First-principles data

Within harmonic transition-state theory on rev-vdW-DF2, Al(CH3)2* + MoO2F2* → Al(CH3)2F* + MoO2F* on Mo(110) (remark: this method missed its lab check on barriers; a pose with a barely broken bond is lower; only an estimate, as no saddle converged) is found to have a log10 of the reverse rate coefficient in s⁻¹ per surface site at 300 °C, for unit coverages of the reacting species of 3.5.